Simulation summary

crystal & symmetry & case & theory & remark & result \\
\hline
ZrMoSe$_4$ & P$\bar{6}$m2 & - & GFN1-xTB (tight binding) & doubtful: it relaxed to a cell whose proportions differ from the given one's by over 8% & lowest q = 0 optical phonon frequency ν$_{opt}$ (minus sign if imaginary) 10.89 1/cm \\
SnMoS$_4$ & Cm & biaxial ε$_∥$ = +1.5%, (100) plane & TM & - & average DOS within approximately ±0.2 eV of the Fermi level 0.324 states/eV per atom \\
ordered Hf$_{0.5}$Ti$_{0.5}$Se$_2$ & P2/m & pressure: 2 GPa & optB88-vdW & - & calculated bandgap energy 0.00 eV \\
Ti2Cr & Cmcm & - & r2SCAN meta-GGA & - & longest Cr–X distance (X = first-shell neighbor) 2.464 angstrom \\